Simulation summary

Within hybrid DFT (HSE06), a lead-on-indium substitution in Hf<sub>2</sub>Au<sub>2</sub>In (P4<sub>2</sub>/mnm, #136) (1 in 8) (remark: doubtful: it includes the strain energy of another functional's geometry) is found to have a substitution energy of 0.87 eV. Within r2SCAN+SOC, a sodium-on-titanium substitution in MoSi2-type Ti<sub>2</sub>Pd (I4/mmm, #139) (1 in 18) (remark: doubtful) is found to have a substitution energy of 2.75 eV.